formula  system  theory  remark  result
O vacancy with added NH near the interface of amorphous HfO2 on amorphous Al2O3  0.1 Å into the amorphous Al2O3 from interface 1  hybrid DFT (HSE06)  one site in one model; the passivant doesn't stay bonded at the defect  net spin polarization N↑ − N↓ in charge state +4 0.00 Bohr magnetons
single O vacancy near where Al2O3 meets the As-terminated (001) face of In0.5Ga0.5As  5.2 Å into the amorphous Al2O3 from interface 1, the upper As-terminated (001) face of In0.5Ga0.5As against Al2O3, at a site bonded to 3 Al  hybrid DFT (HSE06)  one site in one model  net spin polarization N↑ − N↓ in charge state +2 0.00 Bohr magnetons; nearest Al–Al spacing across the vacancy for q = +2 3.14 angstrom
O vacancy with 2 La substituting for 2 adjacent Hf near the monoclinic HfO2(001)/amorphous SiO2 interface  0.2 Å into the monoclinic HfO2 from interface 1  hybrid DFT (HSE06)  one site in one model  net spin polarization N↑ − N↓ in charge state -2 0.00 Bohr magnetons
Si replacing C near the SiO2/4H-SiC interfaces on both polar faces (model 3)  6.4 Å into the 4H-SiC from interface 1, the Si face, (0001), of 4H-SiC against SiO2, at a site bonded to 4 Si  hybrid DFT (HSE06)  one site in one model  net spin polarization N↑ − N↓ in charge state 0 0.00 Bohr magnetons; nearest-neighbor distance of the Si atom, to Si, charge state 0 2.152 angstrom; net atomic charge on the Si atom from IAO population analysis, charge state 0 -0.28 e